DFT results

At the r2SCAN level, trigonal Hf3C2N (P-3m1, no. 164) shows a bandwidth of hyperbolic dispersion of 0.00 eV, a chroma √(a*² + b*²) of 5, a L* of 57, a color coordinate a* of 5, a CIELAB b* of -2 and a lowest principal plasma energy of 4.25 eV. According to r2SCAN+rVV10, cubic Ga2NiLi (Fm-3m, no. 225) has a bandwidth of hyperbolic dispersion of 0.00 eV, a chroma √(a*² + b*²) of 15, a L* of 74, a color coordinate a* of -4, a CIELAB b* of -14 and a lowest principal plasma energy of 7.29 eV. At the r2SCAN+rVV10 level, GaBi (P4/nmm) shows a bandwidth of hyperbolic dispersion of 0.29 eV, a chroma √(a*² + b*²) of 2, a L* of 89, a color coordinate a* of -2, a CIELAB b* of 2 and a lowest principal plasma energy of 3.79 eV. At the r2SCAN+rVV10 level, LiCaGa2 (Cmcm) shows a bandwidth of hyperbolic dispersion of 0.00 eV, a chroma √(a*² + b*²) of 6, a L* of 81, a color coordinate a* of -2, a CIELAB b* of 5 and a lowest principal plasma energy of 3.31 eV. At the r2SCAN level, cubic GaCu3 (Pm-3m, no. 221) shows a bandwidth of hyperbolic dispersion of 0.00 eV, a chroma √(a*² + b*²) of 4, a L* of 85, a color coordinate a* of -4, a CIELAB b* of 2 and a lowest principal plasma energy of 8.95 eV. At the r2SCAN level, Cu3ScS4 (I-42m) shows a bandwidth of hyperbolic dispersion of 0.00 eV, a chroma √(a*² + b*²) of 17, a L* of 46, a color coordinate a* of -1, a CIELAB b* of -17 and a lowest principal plasma energy of 1.67 eV. According to r2SCAN, monoclinic Ge4Mo3N9 (Pm, no. 6) has a bandwidth of hyperbolic dispersion of 0.00 eV, a chroma √(a*² + b*²) of 2, a L* of 62, a color coordinate a* of 1, a CIELAB b* of -1 and a lowest principal plasma energy of 0.00 eV. At the r2SCAN+rVV10 level, trigonal Bi7Te (P-3m1, no. 164) shows a bandwidth of hyperbolic dispersion of 0.00 eV, a chroma √(a*² + b*²) of 3, a L* of 90, a color coordinate a* of -1, a CIELAB b* of -2 and a lowest principal plasma energy of 1.20 eV. At the r2SCAN level, orthorhombic IrRh3RuV (Amm2, no. 38) shows a bandwidth of hyperbolic dispersion of 0.00 eV, a chroma √(a*² + b*²) of 0.0, a L* of 89, a color coordinate a* of 0.00, a CIELAB b* of 0.0 and a lowest principal plasma energy of 4.83 eV. According to r2SCAN+rVV10, monoclinic Al3BeZr6C8 (Pm, no. 6) has a bandwidth of hyperbolic dispersion of 0.70 eV, a chroma √(a*² + b*²) of 17, a L* of 62, a color coordinate a* of 17, a CIELAB b* of 0.0 and a lowest principal plasma energy of 1.81 eV. According to r2SCAN, triclinic Co2Ti13 (P-1, no. 2) has a bandwidth of hyperbolic dispersion of 0.00 eV, a chroma √(a*² + b*²) of 2, a L* of 80, a color coordinate a* of 1, a CIELAB b* of 2 and a lowest principal plasma energy of 1.48 eV. At the r2SCAN level, tetragonal Ti4SbN4 (I4/mmm, no. 139) shows a bandwidth of hyperbolic dispersion of 0.12 eV, a chroma √(a*² + b*²) of 8, a L* of 83, a color coordinate a* of -2, a CIELAB b* of 8 and a lowest principal plasma energy of 2.01 eV.